1. bare Pt(111), surface Pt atom (bonded to 9 Pt, and to Hf of the adsorbate; 0.1 Å above the adsorbate-free surface's top heavy atom) beside intact adsorbed HfCl4, coverage 0.94 per nm²: r2SCAN ΔSCF on r2SCAN+rVV10 geometries (remark: its lab check passed, but had no case like this) Pt 4f7/2 binding energy (referenced to the Fermi level, calibrated to one measured line) 71.44 eV, Pt 4f7/2 core-level shift with respect to the substrate line 0.38 eV, Pt 4f7/2 CLS in the initial-state approximation, relative to the substrate peak -0.09 eV, Pt 4f7/2 core-level shift from the substrate line (final-state part only) 0.47 eV
2. the gas-phase ion-pair formation e⁻ + ZrF3(NMe2) → ZrF3⁻ + NMe2⁺ (rearranged) + e⁻: CCSD(T)//ωB97X-D3(BJ) (remark: not checked against measurements) thermodynamic threshold (T = 0 K) 8.58 eV
3. a-InGaZnO4 at a low density of 4.75 g/cm³, O atom (neighbours Ga at 1.82 Å (which has 4 O), Ga at 1.85 Å (4 O), In at 2.15 Å (5 O); 3.75 Å from the defect) at an O vacancy (charge +2; the missing O was bonded to 1 In, 1 Ga and 2 Zn; nearest metals Zn at 1.9 Å, Ga at 2.2 Å, In at 2.6 Å, Zn at 2.7 Å and Zn at 3.0 Å), 1 eV smearing, energy calibration from the experimental ZnO peak position: LAK with a full core hole on r2SCAN geometries (remark: not checked against measurements; a learned potential made the glass; includes a lasting rearrangement of the glass) O K-edge XAS peak cross-section (1st of 5 peaks) 0.88 Mb, O K-edge absorption cross section at the 2nd of 5 peaks 0.87 Mb, σ_abs at the 3rd of 5 O K-edge peaks 0.42 Mb, σ_peak (O K-edge, peak 4 of 5) 0.45 Mb, σ_peak (O K-edge, peak 5 of 5) 0.47 Mb
4. hydroxylated wurtzite ZnO(0001) (5.6 bridging OH/nm²), surface Zn atom (bonded to 3 O; 1.5 Å below the adsorbate-free surface's top heavy atom) beside reacted AlMe3 (split into C2H6Al (on O) and CH3 (on Zn)), at a coverage of 0.92/nm²: PBEsol ΔSCF on r2SCAN+rVV10 geometries (remark: its lab check passed, but had no case like this; the slab has an unscreened polarization field; the slab's own field lowers the top's lines by roughly 0.2 eV against the substrate's; other products may be lower) Zn 2p3/2 core-level shift with respect to the substrate line 0.57 eV
5. zinc-blende Si0.5Ge0.5 in F-43m, Au_Si, an ordered alloy, charge 0, spin 1/2, about Cs symmetry, nucleus: Si with 4 Ge at 2.39 to 2.40 Å, 4.64 Å from the atom with the most spin, mean of 2 alike: HSE06 (remark: not the lowest state that a search found; the ground state is unsure; sensitive to the k-mesh) atomic spin population (Voronoi partitioning) 0.026 electrons, s-orbital spin population in the atom's PAW sphere 0.002 electrons, l = 1 component of the spin population in the atom's PAW sphere 0.009 electrons, d-orbital spin population in the atom's PAW sphere 0.001 electrons
6. t-phase HfO2 (space group P42/nmc) with 6.25 cation% Al and 3.12 cation% W, zero stress, one Hf29Al2WO64 special quasirandom structure (SQS): HSE06 (remark: not checked against measurements; the tetragonal cell is distorted, and is tetragonal only on average) min(a_pc, b_pc, c_pc) 5.046 Å, intermediate-length cell edge in the pseudocubic setting 5.083 Å, longest cell edge in the pseudocubic setting 5.238 Å
7. non-crystalline In–Ga–Zn oxide with [In]:[Ga]:[Zn] = 2:1:2, O atom (bonded to 1 In and 3 Zn at 1.95 to 2.23 Å), melt-quench model no. 5, without defects: HSE06 on r2SCAN geometries (remark: such values missed their lab check; a learned potential made the glass) C_Q(¹⁷O) 3.11 MHz
8. indium zinc oxide (amorphous, 2 In per 1 Zn), O atom (bonded to 4 Zn at 1.89 to 2.02 Å), melt-quench model no. 3, without defects: r2SCAN (remark: such values missed their lab check; a learned potential made the glass) C_Q(¹⁷O) 2.07 MHz, quadrupole asymmetry parameter η 0.59
9. sinoite (Si2N2O), (B_Si + O_N) complex, most stable geometry for each charge state: r2SCAN (remark: the pair may not be bound; not checked against measurements) algebraically smallest eigenvalue of P_ij, the elastic dipole tensor, in the -2 charge state with E_F at the valence-band edge (positive if the crystal expands) -12.9 eV, intermediate principal double-force moment of the defect (elastic dipole, positive = expansive), charge -2, Fermi level at the top of the valence band 4.6 eV, largest principal elastic dipole component, q = -2, Fermi level referenced to and set at the VBM (positive sign for lattice dilation) 14.2 eV
10. Al/Rh-terminated RhAl(110) precovered with 6.9 Al(CH3) per nm², with a further Al(CH3) adsorbed, 1.01 nm² of surface per periodic cell: rev-vdW-DF2 closest Al(ads)–Rh(surf) contact 2.44 Å, minimum Al-Al bond length between adsorbate and surface 2.83 Å, Al–C bond length in the adsorbate 1.98 Å, C–H bond length in the adsorbate 1.10 Å
11. indium gallium oxide (amorphous, 1 In per 2 Ga), Ga atom (bonded to 5 O at 1.83 to 1.99 Å), melt-quench model no. 6, without defects: r2SCAN (remark: such values missed their lab check; a learned potential made the glass; the sign means little, as η is near 1) ⁷¹Ga QCC (C_Q) -14.4 MHz, quadrupole asymmetry parameter η 1
12. hexagonal SiC in P6_3mc, hexagonal wurtzite, tensile loading parallel to [10-10], cell otherwise free to deform: RPBE (remark: the same calculation in r2SCAN missed its lab check) theoretical tensile strength, taken at the first true-stress peak 49.3 GPa
13. diffusion of the interstitial H in bulk B20 CoSi: PBEsol (remark: the same calculation in r2SCAN missed its lab check) migration energy (E_m) 0.98 eV
14. F/AlN(0001) at θ = 0.75 F per surface Al, surface Al atom (bonded to 3 N, and to O of the adsorbate; 1.8 Å below the adsorbate-free surface's top heavy atom; one of 2 alike) beside intact adsorbed MoO2Cl2, at a coverage of 1.00/nm²: PBEsol ΔSCF on r2SCAN+rVV10 geometries (remark: its lab check passed, but had no case like this; the slab has an unscreened polarization field; the slab's own field lowers the top's lines by roughly 0.55 eV against the substrate's; a bond of the surface opens) Al 2p3/2 core-level shift with respect to the substrate line 0.16 eV
15. polar orthorhombic (Pca21) Hf0.5Zr0.5O2 with Zn on 3.12% of the cation sites and compensating vacancies on 1.56% of the O sites, coherent with the (111) plane of the polar phase at -2% biaxial strain, in its own most stable orientation, one SQS supercell (Zr16Hf15ZnO63): r2SCAN+rVV10 effective coordination number around Zn 4.9, average bond distance of Zn to its bonded neighbors 2.064 Å, effective coordination number around Hf 6.7, average bond distance of Hf to its bonded neighbors 2.114 Å, effective coordination number around Zr 6.7, average bond distance of Zr to its bonded neighbors 2.131 Å
16. ZnTe in F-43m, Na on Zn's site at the Zn core of the 30° Shockley partial, Burgers vector 1/6⟨112⟩, line along ⟨110⟩, glide plane (111), core structure: glide set, unreconstructed, one defect per 17.3 Å of line: r2SCAN distance between Na and its closest neighboring atom at the core, charge -1 2.93 Å, Löwdin atomic charge of Na at the dislocation core (defect charge state -1) 0.59 e, distance of the lowest-energy site from the dislocation core centre, charge state -1 0.4 Å, excess Voronoi volume, in the undecorated dislocation core, of the lowest-energy site for defect charge -1 14.9 %